tantalum nickel silicide (Ta2Ni3Si) (R-3m)
functional: r²SCAN
magnetization M: 0.46 μB per atom

Gd2CoGa8 (P4/mmm)
functional: r²SCAN
magnetization M: 0.00 μB per atom

cesium rubidium palladium fluoride (CsRb2PdF6) (P21/c)
functional: r²SCAN
magnetization M: 0.00 μB per atom

VCrRu (P4/nmm)
functional: r²SCAN
magnetization M: 0.00 μB per atom